First-principles data

Calculations on InAl2GaAsSb3 [No. 6] with hybrid DFT (HSE06) yield a cell volume per atom of 28.9 Å^3/atom.